Simulation summary

Calculations on Nb2PtS4Se2 (space group C2/m) with HSEsol yield a near-Fermi-level density of states (DOS, window half-width ≈ 0.4 eV) of 0.120 states/eV per atom.
With rVV10, we obtain for Te substituting for Hg in cinnabar (HgS) (space group P3221) (1 in 12) a theoretical maximum gap around the Fermi energy of 0.448 eV and a theoretical occupied-unoccupied gap of 0.448 eV. Experiment gives undoped HgS (P3121) a band gap of 2.0 eV (red form).
Calculations on the (100) surface of Ag2In3 (space group P4/mbm) (11.2 Å film) with vdW-DF-cx yield a WF of 4.0 eV.
With DFT-LDA, we obtain for a neutral V_Se center in Cu3PSe4 (space group P-43m) (32-atom cell, from the pure elements) (remark: doubtful: it includes the strain energy of another functional's geometry) a ΔE_f of 1.5 eV.